DFT results

Q: What does PBEsol give for a (100)-oriented surface of monoclinic ordered Sc0.8Al0.2N in C2/m (thickness t = 13.5 Å)?
A: The surface energy γ is 3.59 J m⁻².

Q: What does r2SCAN+D3(BJ) give for the (0001) surface of LiMg2 in P63/mmc (15.1 Å film) (remark: doubtful: it includes the strain energy of another functional's geometry)?
A: The surface energy γ is 0.88 J m⁻².

Q: What does r2SCAN+rVV10 give for a (110)-oriented surface of full-Heusler ZrCo2Sn (thickness t = 4.4 Å) (remark: doubtful: it includes the strain energy of another functional's geometry)?
A: The surface energy γ is 2.10 J m⁻².

Task: estimate the PBE result for the (11-20) surface of Pb2SeTe in R-3m (8.9 Å film) (remark: doubtful: it includes the strain energy of another functional's geometry).
Answer: surface energy γ 0.23 J m⁻²

Q: What does MACE-MPA-0 (machine-learned potential) give for the (11-20) surface of In5PAsSb3 in R3m (8.9 Å film)?
A: The surface energy γ is 0.38 J m⁻².

Q: What does PBEsol give for a (010)-oriented surface of orthorhombic NbW in Cmmm (thickness t = 6.7 Å) (remark: doubtful: it includes the strain energy of another functional's geometry)?
A: The surface energy γ is 3.03 J m⁻².

Q: What does PBEsol give for a (010)-oriented surface of monoclinic ordered NiGe0.5Si0.5 in P2_1/m (thickness t = 6.7 Å)?
A: The surface energy γ is 1.89 J m⁻².

Q: What does PBEsol give for a (11-20)-oriented surface of trigonal ordered Hg0.5Cd0.5S0.5Te0.5 in P3m1 (thickness t = 8.7 Å)?
A: The surface energy γ is 0.16 J m⁻².

Task: estimate the MACE-MPA-0 (machine-learned potential) result for a (11-20)-oriented surface of rhombohedral TiCrCN in R3m (thickness t = 8.9 Å) (remark: not the ground state).
Answer: surface energy γ 2.27 J m⁻²

Q: What does PBEsol give for the (11-20) surface of WSiC2 in R3m (4.7 Å film) (remark: doubtful: it includes the strain energy of another functional's geometry)?
A: The surface energy γ is 2.17 J m⁻².

Q: What does PBEsol give for a (100)-oriented surface of tetragonal NdNi2Si2 in I4/mmm (thickness t = 4.0 Å)?
A: The surface energy γ is 1.69 J m⁻².

Q: What does PBE+D3(BJ) give for a (11-20)-oriented surface of hexagonal SiPb in P6_3mc (thickness t = 6.6 Å) (remark: doubtful: it includes the strain energy of another functional's geometry)?
A: The surface energy γ is 0.74 J m⁻².

Q: What does PET-OMat-S (machine-learned potential) give for a (100)-oriented surface of monoclinic CoNiCu in C2/m (thickness t = 6.1 Å)?
A: The surface energy γ is 2.23 J m⁻².

Experimentally, InAs (F-43m) has a surface energy of 0.43 J/m² (single crystal, (110) face, indentation).
Task: estimate the r2SCAN result for a (10-10)-oriented surface of wurtzite indium arsenide (thickness t = 14.9 Å).
Answer: surface energy γ 0.50 J m⁻²

Task: estimate the PBE result for the (010) surface of Cs3OCl in Pnma (4.5 Å film).
Answer: surface energy γ 0.08 J m⁻²

Task: estimate the PBE+D3(BJ) result for a (001)-oriented surface of monoclinic LuGaO3 in C2/m (thickness t = 17.9 Å) (remark: doubtful: it includes the strain energy of another functional's geometry).
Answer: surface energy γ 1.81 J m⁻²

Task: estimate the PBE result for the (110) surface of CsCl-type CsAu in Pm-3m (12.4 Å film).
Answer: surface energy γ 0.13 J m⁻²

Q: What does r2SCAN+SOC give for a (10-10)-oriented surface of hexagonal ThRhAl in P-62m (thickness t = 12.3 Å) (remark: doubtful: it includes the strain energy of another functional's geometry)?
A: The surface energy γ is 1.58 J m⁻².

Task: estimate the PBE+D4 result for the (001) surface of AuSb2 in Pa-3 (10.0 Å film) (remark: doubtful: it includes the strain energy of another functional's geometry).
Answer: surface energy γ 0.68 J m⁻²

Q: What does PBE give for a (100)-oriented surface of orthorhombic SrBiO2Br in Cmcm (thickness t = 8.8 Å)?
A: The surface energy γ is 0.82 J m⁻².

Q: What does Stillinger-Weber (force field) give for the (11-20) surface of Cd5SSe4 in R3m (8.7 Å film)?
A: The surface energy γ is 0.80 J m⁻².

Task: estimate the MACE-MPA-0 (machine-learned potential) result for a (001)-oriented surface of monoclinic W3Ge2Si4 in C2/m (thickness t = 4.5 Å).
Answer: surface energy γ 1.97 J m⁻²

Q: What does rigid-ion Morse (force field) give for a (110)-oriented surface of tetragonal ordered Mg0.5Zn0.5O in P4/mmm (thickness t = 6.3 Å)?
A: The surface energy γ is 1.05 J m⁻².

Task: estimate the PET-MAD-S 1.6 (machine-learned potential) result for a (11-20)-oriented surface of CuPt-ordered Ga0.5Al0.5As in R3m (thickness t = 4.0 Å).
Answer: surface energy γ 0.63 J m⁻²